Computed values

Crystal & Case & Theory & Remark & O–C bond length [Å] & O–Cu bond length to the surface [Å] & Perpendicular height above the outermost heavy atom of the adsorbate-free substrate [Å] \\
\hline
pristine copper (100) substrate & O atom (in C6H5CoO; bonded to C, and to Cu of the surface) of the adsorbed product of the step CoCp(CO)2 → Co(C5H5)(CO)* + CO*, coverage 0.99 per nm² & r²SCAN+rVV10 & the product may have lower forms & 1.20 & 2.34 & 2.1 \\